initially bare monoclinic ZrO2(-111), after replacing 1.5 O per nm² by 2 Br each (1.33 nm² cell) was studied in r2SCAN+rVV10 (remark: from a provisional projection), where its mean ICOHP per Br–Zr bond, added Br with 2 Zr neighbours equals -2.50 eV and its average covalent bond order ICOBI between Br and Zr for newly added Br bonded to 2 Zr equals 0.45.